## CrV7 (space group I4/mmm, #139)
PBEsol results
volume per atom: 12.7 A^3/atom

## InSrClBr2(010) surface (space group P2_1/m, #11), 14.1 Å thick film
vdW-DF3-opt2 results
electron affinity χ: 2.61 eV

## GaAgSr2 (space group P2_1/m, #11)
r²SCAN+SOC results
DOS near EF (about ±0.4 eV): 0.659 states/eV per atom

## Ru5Ni (space group R32), (10-10) surface, 4.0 Å film
BEEF-vdW results
remark: doubtful: it includes the strain energy of another functional's geometry
surface energy per unit area: 2.97 J m⁻²

## Au5Ag4Zn (space group P4/mmm), (101) surface, 11.4 Å film
r²SCAN+SOC results
E_vac − EF: 4.61 eV

## GaSc3CN (space group P-3m1, #164), W substituting for Sc (next to 3 C), 1 of 18 replaced
HSE12s results
DOS near EF (about ±0.4 eV): 0.217 states/eV per atom

## Ta2Nb2Mn (space group I4/mmm)
r2SCAN results
volume per atom: 16.4 A^3/atom

## MoPAs (space group C2/m), (110) surface, 11.8 Å film
HSE12 results
E_vac − EF: 4.85 eV

## CuPt2Mo (space group P4/mmm, #123)
r2SCAN results
lattice parameter a: 2.766 Å
unit cell dimension c: 7.474 Å

## AgBaSi(11-20) surface (space group P6_3/mmc, #194), 4.4 Å thick film
r2SCAN results
DOS near EF (about ±0.2 eV): 1.020 states/eV per atom

## ordered Mo0.75W0.25Se0.25S1.75 (space group Cm, #8)
r²SCAN+D3(BJ) results
ΔH_mix relative to Mo3WS8 (Imm2) and Mo3WSe8 (Imm2): -0.154 meV atom⁻¹

## WNiCa2O6 (space group P2_1/c, #14)
r2SCAN results
total magnetic moment per atom: 0.20 μ_B/atom

## BiSnCu (space group F-43m, #216), Sb substituting for Sn, 1 of 8 replaced
HSE06 results
calculated energy of the lowest unoccupied state relative to the highest occupied state: 0.000 eV

## TaCaN2(11-20) surface (space group R-3m, #166), 9.4 Å thick film
r²SCAN+SOC results
surface energy per unit area: 1.93 J m⁻²

## CuAgSrGe2 (space group I-4m2, #119), neutral Sr-site vacancy, 25-atom supercell, referenced to the pure elements
HSE06 results
remark: doubtful: it includes the strain energy of another functional's geometry
formation energy E_f: 3.93 eV

## NbCo2Cu (space group Fm-3m)
r2SCAN results
lattice parameter a: 5.798 Å

## RhClI2 (space group C2/m, #12)
HSE12s results
calculated band gap: 2.10 eV

## GaKS2 (space group Pna2_1, #33)
MACE-MPA-0 (machine-learned potential) results
bulk modulus B0: 29 GPa

## Pt3Mo (space group Pmmm, #47)
MS-B86bl results
DOS near EF (about ±0.2 eV): 0.692 states/eV per atom
⟨vF⟩: 5.510 10⁵ m/s

## HfRh2Zn (space group P4/mmm), neutral C interstitial, 32-atom cell
PBEsol results
DOS near EF (about ±0.4 eV): 0.285 states/eV per atom

## YSc7N8 (space group P4/mmm), C substituting for N (site 3 of 5), 12.5% C
r2SCAN results
remark: doubtful
net μ_spin per cell: 0.165 μ_B
largest atomic spin magnetic moment: 0.079 μ_B

## CaAgAu3P2 (space group Amm2)
PBEsol results
volume per atom: 18.4 A^3/atom

## PdFr2Se2 (space group Immm, #71), P substituting for Se, 1 of 14 replaced
HSE06 results
calculated maximum gap around the Fermi energy: 0.998 eV
calculated energy of the lowest unoccupied state relative to the highest occupied state: 0.998 eV
net μ_spin per cell: 1 μ_B
largest atomic spin magnetic moment: 0.368 μ_B

## AlGa2CuSr (space group I-4m2, #119), Ge substituting for Ga, 1 of 10 replaced
HSE06 results
substitution energy E_sub: -0.26 eV